Calculated properties

loss of H from CH2* giving CH* + H* on Si-terminated MnP-type RhSi(011), axes b < a < c, pre-dosed with 12.6 Si per nm², in-plane cell area 1.58 nm² / harmonic transition-state theory on optB88-vdW//rev-vdW-DF2 (remark: the same calculation in rev-vdW-DF2 missed its lab check on clean surfaces' barriers; the search may have missed a lower arrangement of the layer) / log10 of the rate constant of the forward reaction in s⁻¹ at 200 °C -0.4 / log10 of the rate constant of the forward reaction in s⁻¹ at 300 °C 2.0 / log10 of the rate constant of the forward reaction in s⁻¹ at 400 °C 3.7 / log10 of the reverse rate constant in s⁻¹ at 300 °C, per site at unit coverages -2.2
wurtzite GaN (P63mc), Fe on Ga's site next to interstitial N, charge -1, spin 3/2, about Cs symmetry, nucleus: Fe with 5 N at 1.91 to 2.10 Å, part of the defect and with the most spin / r2SCAN on HSE06 geometries (remark: transition-metal guests' couplings missed their lab check; the orbital term is left out, and may be large) / ⁵⁷Fe Fermi contact coupling -10.7 MHz / anisotropic ⁵⁷Fe hyperfine coupling constant b (A∥ = a + 2b) -6.53 MHz
the gas-phase ion-pair formation e⁻ + ZnMe(SiMe3) → Zn(SiMe3)⁺ + CH3⁻ + e⁻ / CCSD(T)//ωB97X-D3(BJ) (remark: not checked against measurements) / E_th (thermochemical, 0 K) 8.94 eV
cubic InAl3P4 (P-43m), Au_Al center, chemically ordered alloy / DD-RSH-CAM / shortest Au–P bond length, q = -1 2.46 Å / distance of the Au atom from the lattice site, charge -1 0.00 Å / shortest Au–P bond length, q = -2 2.46 Å / distance of the Au atom from the lattice site, charge -2 0.01 Å
gaseous AlMe3(py), name: trimethyl(pyridine)aluminium / binary-encounter-Bethe (BEB) theory on Hartree-Fock orbitals with an ωB97M-V threshold (remark: this method missed its lab check) / total electron-impact ionization cross section at the peak 24.0 Å²
(2×2)-O/Ru(0001) (0.25 ML, hcp hollow), C atom (bonded to 2 H, N and C; C-N 1.46 Å, C-C 1.53 Å; one of 5 alike) of intact adsorbed Hf(NEt2)4, adsorbed at an areal density of 0.57/nm² / r2SCAN ΔSCF on r2SCAN+rVV10 geometries (remark: not checked against measurements; a charge-transfer final state, so the main line may lie higher) / core-level C 1s binding-energy shift (relative to C bonded to 2 H, N and C in gaseous Hf(NEt2)4, a mean over 8 such atoms, after adding the adsorbate-free surface's work function) -0.04 eV / final-state (screening) part of the C 1s shift (relative to C bonded to 2 H, N and C in gaseous Hf(NEt2)4, a mean over 8 such atoms, after adding the adsorbate-free surface's work function) -1.25 eV
beta-Si3N4 (P63/m), Mg on Si's site next to Ti on Si's site, net spin 0 μB at charge 0 and 1 μB at charge -1, in a metastable form at charge -1 / HSE06 + one-dimensional multiphonon theory (remark: one vibration describes it poorly; other routes probably dominate; such values missed their lab check badly, and real capture can be far faster) / σ_p (direct multiphonon, 300 K, q = -1) 4.4e-16 cm² / σ_p (direct multiphonon, 150 K, q = -1) 2.3e-17 cm² / σ_p (direct multiphonon, 450 K, q = -1) 1.6e-15 cm² / C_p (300 K, direct multiphonon capture, defect charge q = -1 before capture) 5e-09 cm³/s / thermal activation energy of σ_p near 300 K, hole capture by the defect in charge state -1 0.10 eV
gaseous TaCl5(NMe3), name: pentachloro(trimethylamine)tantalum / binary-encounter-Bethe (BEB) theory on G0W0 levels//ωB97X-D3(BJ) (remark: not checked against measurements) / total electron ionization cross section at 12 eV 0.711 Å² / total electron ionization cross section at 15 eV 4.60 Å² / total electron ionization cross section at 20 eV 12.6 Å² / total electron ionization cross section at 30 eV 23.4 Å² / total electron ionization cross section at 50 eV 31.7 Å² / total electron ionization cross section at 70 eV 33.2 Å²
a-InGaZnO (In:Ga:Zn = 2:3:1), O atom (bonded to 3 Ga at 1.86 to 1.99 Å), quenched structure 4, no defects / HSE06 on r2SCAN geometries (remark: such values missed their lab check; a learned potential made the glass) / ¹⁷O quadrupolar coupling constant C_Q 3.91 MHz
hydroxylated α-Al2O3(0001) surface with 15.3 bridging OH groups per nm², adsorbed product of the step O-AlMeCl* + O3 → O-AlCl(CH2-OOOH)* (earlier: AlMe2Cl monomer binds at O-H and loses Me as CH4), adsorbed at an areal density of 0.73/nm² / r2SCAN on r2SCAN+rVV10 geometries (remark: the product may have lower forms) / adsorbate-induced vacuum level shift relative to the adsorbate-free surface 1.30 eV
HfF4 surface with (100) orientation, top Hf atom (originally bonded to 6 F) carrying 3 tfac (the surface has 3 F fewer; tfac = trifluoroacetylacetonate), surface area of 1.52 nm² per cell / r2SCAN+rVV10 (remark: a state may be metastable; crowded by its periodic images) / Bader charge of the Hf atom 2.95 e / summed ligand Bader charge -1.92 e / outward atomic displacement of Hf 0.14 Å / minimum Hf-surface bond length 2.08 Å / no. of Hf-surface bonds left 5
rutile TiO2, Hg_Ti center, charge -1, spin 1/2, about Ci symmetry, nucleus: O with 2 Ti at 1.89 to 1.90 Å and 1 Hg at 2.11 Å, 2.11 Å from the atom with the most spin, mean of 2 alike / HSE06 hybrid DFT (remark: this charge is never the stable one) / integrated p spin density inside the atomic PAW sphere 0.074 electrons
shorted capacitor of (0001)-oriented wurtzite-type GaN with (001)-oriented, SrO-terminated SrVO3 electrodes, 8-cation-plane slab, perovskite SrVO3 (cubic phase) strained in plane to fit the ferroelectric, abrupt interfaces, no domain walls / RPBE on r2SCAN+rVV10 geometries (remark: the same calculation in r2SCAN+rVV10 missed its lab check; an electrode reconstructed; sensitive to spin; carriers spilled into the film in r2SCAN+rVV10, so barriers and fields reflect a pinned band edge, not the interface; includes any change in the interface's bonding) / change in electron Schottky barrier height on polarization reversal (P away from minus toward the electrode) 2.79 eV
SrO-terminated (001) surface of tetragonal SrTiO3, bare before adsorbing 5.0 HF per nm², surface area of 1.21 nm² per cell / r2SCAN+rVV10 (remark: a rebuilt layer, which a real surface needn't reach) / shift of the vacuum level from the unmodified surface, relative to the potential deep in the slab 2.59 eV
Ge, Ga_Ge–Va_Ge pair, at the measured lattice, charge 0, spin 1/2, about Cs symmetry, nucleus: Ge with 4 Ge at 2.45 to 2.48 Å, 5.91 Å from the atom with the most spin, mean of 2 alike / HSE06 hybrid DFT (remark: sensitive to the k-mesh; rough, as it's sensitive to the k-mesh; the isotropic part lacks core polarization) / ⁷³Ge hyperfine principal value A_1 (ordered by increasing magnitude) -15.5 MHz / ⁷³Ge hyperfine principal value A_2 (ordered by magnitude) -16.0 MHz / largest-magnitude principal value of the ⁷³Ge hyperfine tensor -20.2 MHz
cubic Y2O3 (Ia-3), F_O–Zr_Y pair, charge -1, spin 1/2, on the Y site with 6 O at a mean 2.28 Å, about C1 symmetry, nucleus: Zr with 5 O at 2.07 to 2.44 Å, part of the defect, 3.94 Å from the atom with the most spin / r2SCAN on HSE06 geometries (remark: hardly checked against measurements for such a metal; the isotropic part lacks core polarization; in a test radical the isotropic part was over 25% off the all-electron value) / ⁹¹Zr dipolar hyperfine term T (A∥ = a_iso + 2T) -0.19 MHz
W (Im-3m), randomly placed Ru atoms on W sites, 3.0 per 100 lattice sites / LDA on PBEsol geometries / g(E_F), electronic density of states per atom at the Fermi level 0.60 states/(eV atom)
a parallel bilayer of BN sliding from Ab Bc to Ab Ca stacking, at +4% biaxial strain, sites lettered from the bottom, anions in capitals / rev-vdW-DF2 (remark: not checked against measurements; this method probably binds layers somewhat too strongly) / binding energy per area between adjacent layers 19.25 meV Å⁻² / sliding energy barrier 4.99 meV per unit cell / areal sliding energy barrier 0.846 meV Å⁻²
a-In-Zn-O (cation ratio In:Zn = 1:2), Zn atom (bonded to 4 O; 3.20 Å from the defect) at an O vacancy with one H 3.9 Å away (charge -1; as H on metal; the missing O was bonded to 1 In and 3 Zn; the metals nearest to the vacant site are In at 1.7 Å, Zn at 1.8 Å, In at 2.4 Å, In at 2.5 Å and Zn at 3.2 Å) / r2SCAN meta-GGA (remark: not checked against measurements; a learned potential made the glass; it may ionize in a larger cell; metals trap two of the electrons, and in HSE06 such forms are almost never as stable as charge +1; includes a lasting rearrangement of the glass; without the cell's charged background, about 0.2 eV higher per unit of positive charge; with the core hole its sign may differ) / initial-state contribution to the Zn 1s binding energy shift from the average over Zn atoms in the defect-free film 0.20 eV / Zn 1s BE shift (initial state only, same atom, defective minus pristine) 0.20 eV
(CH3)2NNH2 adsorbed on CH2CHCH2-precovered Ir(111) with 2.9 CH2CHCH2 per nm², in-plane cell area 1.03 nm² / optB88-vdW//rev-vdW-DF2 (remark: the same calculation in rev-vdW-DF2 missed its lab check on clean surfaces) / binding energy to the surface (negative if bound) -1.06 eV / E_ads − E_ads(clean surface), positive if weaker 0.77 eV
interstitial H in amorphous Ga-Zn oxide (Ga:Zn = 1:5), 150-atom sample no. 7 / r2SCAN + transition-state theory (remark: a learned potential made the glass; the activation energy is too high, to judge by measurements) / lg(D / cm² s⁻¹) at 200 °C, Fermi level at E_C, with trapping at charge -1 -13.9 / lg(D / cm² s⁻¹) at 300 °C, Fermi level at E_C, with trapping at charge -1 -11.7 / lg(D / cm² s⁻¹) at 400 °C, Fermi level at E_C, with trapping at charge -1 -10.1
gaseous GaMe3(OH2), name: aquatrimethylgallium / G0W0@ωB97X-D3(BJ)//ωB97X-D3(BJ) / binding energy of occupied level 1 counted down from the HOMO, degenerate levels counted once 9.3 eV
hexagonal NbN (P-6m2), vacancy-assisted Zn migration, N-site substitutional–vacancy pair, vacancy also on the N site / r2SCAN meta-GGA / net Bader charge of the Zn atom in the transition state -0.82 e / local magnetic moment on Zn in the transition state 0 μB / relaxation volume at the saddle point 13.5 Å^3 / d_min(Zn-Nb) at the TS 2.31 Å / d_min(Zn-N) at the TS 2.95 Å
cubic NbC (Fm-3m), vacancy-assisted Bi migration, Nb-site substitutional–vacancy pair, vacancy also on the Nb site / PBEsol on r2SCAN geometries (remark: the same calculation in r2SCAN missed its lab check; the ideal crystal is unstable in this method; an upper bound) / Q at fixed vacancy concentration 3.29 eV